Calculated properties

When the gas-phase reaction [InCl2(SMe)]2 → 2 InCl2(SMe) is calculated with ωB97M-V//PBE0-D3(BJ) (remark: not checked against measurements), the heat of dissociation at 298 K is 172.5 kJ/mol, the Gibbs energy change on reaction at 298 K and 1 bar is 111 kJ/mol, the Gibbs energy change on reaction at 500 K and 1 bar is 68 kJ/mol and the Gibbs energy change on reaction at 700 K and 1 bar is 26 kJ/mol.